Simulation summary

crystal  symmetry  functional  result  experimental value
strontium pyroborate  P21  DFT-PBE  density 3.61 g/cm³; energy above competing phases 8 meV/atom; cohesive energy 6.29 eV/atom  -
protactinium dioxide  Fm-3m  DFT-r2SCAN  density 10.87 g/cm³; energy above competing phases -112 meV/atom; cohesive energy 7.85 eV/atom; states at Fermi level 0.65 per eV per atom  density 10.45 g/cm³ (fluorite)
KCu3S3  C2/m  r²SCAN+rVV10  density 3.88 g/cm³; cohesive energy 3.76 eV/atom; states at Fermi level 0.649 per eV per atom  -
(SeS7)2(I2)  P-1  r²SCAN+D4  density 2.64 g/cm³  -
AgCuCl2  P3m1  r²SCAN+rVV10  density 4.97 g/cm³; energy above competing phases 67 meV/atom; cohesive energy 3.07 eV/atom  -
niobium dioxide  P21/c  r²SCAN+D4  density 5.93 g/cm³; energy above competing phases -44 meV/atom  NbO2 (tetragonal, I41/a): density 5.9 g/cm³ (theoretical density)
BaLaCu2O5  P4/mmm  DFT-PBEsol  density 6.95 g/cm³; states at Fermi level 0.50 per eV per atom  -
TiBeSi  P63/mmc  DFT-r2SCAN  density 3.74 g/cm³; cohesive energy 4.94 eV/atom; states at Fermi level 0.24 per eV per atom  -